Simulation summary

We ran PBEsol on CoIn5Yb [P4/mmm] and found that its temperature coefficient of the phonon-limited resistivity at 300 K is 0.35 % per K.
We ran PBEsol on FLa2N [R-3m] and found that its temperature coefficient of the phonon-limited resistivity at 300 K is 0.37 % per K.